We ran harmonic transition-state theory on optB88-vdW//rev-vdW-DF2 on the reaction Mo(PhEt)2* → Mo(PhEt)* + PhEt* on Mo(110) precovered with 4.6 H per nm² (1.75 nm² cell, PhEt: ethylbenzene) (remark: the same calculation in rev-vdW-DF2 missed its lab check on clean surfaces' barriers; the path may rise further; any barrier to entering the layer is left out; only an estimate, as no saddle converged; may be too fast, as any rise to the separated fragments isn't counted) and found that its log₁₀ of the reaction probability per gas-surface collision at 300 °C, without blocking by the layer is 0.0.
We ran harmonic transition-state theory on RPBE//rev-vdW-DF2 on the reaction Ru(C6H6)(chd)* → Ru(cyclo[CH2CHCHCHCHCH])(C6H6)* + H* on Ru(0001) precovered with 3.8 NH per nm² (1.59 nm² cell, chd: 1,3-cyclohexadiene) (remark: any barrier to entering the layer is left out; may be too fast, as any rise to the separated fragments isn't counted) and found that its log₁₀ of the reaction probability per gas-surface collision at 300 °C, without blocking by the layer is -18.3.
We ran harmonic transition-state theory on RPBE//rev-vdW-DF2 on the reaction Rh(acac)(cod)* → Rh(cyclo[CH2CH2CHCHCH2CHCHCH])(acac)* + H* on Rh(111) precovered with 3.8 NH per nm² (1.57 nm² cell, acac: acetylacetonate, cod: 1,5-cyclooctadiene) (remark: any barrier to entering the layer is left out; may be too fast, as any rise to the separated fragments isn't counted) and found that its log₁₀ of the reaction probability per gas-surface collision at 300 °C, without blocking by the layer is -30.1.